We ran SevenNet-0 (machine-learned potential) on Pt3NiSi4 (Cmc21) (-3% biaxial strain in the (001) plane, other dimensions held) and found that its energy relative to the unstrained cell is 31.12 meV/atom and its mean in-plane stress, positive in tension is -12.31 GPa.